Crystal  System  Method  Remark  Binding energy of the Co 2p3/2 photoemission line (zero at the Fermi level, calibrated using one measured line) [eV]
bare (0001)-oriented cobalt surface  surface Co atom (bonded to H and 9 Co; level with the adsorbate-free surface's top heavy atom; one of 2 alike) beside reacted Si2H6 (split into H4Si2 (on Co) and 2 × H (on Co)), adsorbate coverage of 1.19 per nm²  PBEsol ΔSCF on r2SCAN+rVV10 geometries  its lab check passed, but had no case like this; its calibration, in a metal, may not carry over; other products may be lower; about the mean of a spin-split line  778.18
adsorbate-free (111) surface of CoSi₂ with Si/Co/Si as its top three atomic layers  surface Co atom (bonded to 7 Si, and to S of the adsorbate; 0.3 Å below the adsorbate-free surface's top heavy atom) beside intact adsorbed EtSH, adsorbate coverage of 0.91 per nm²  PBEsol ΔSCF on r2SCAN+rVV10 geometries  its lab check passed, but had no case like this; its calibration, in a metal, may not carry over  778.46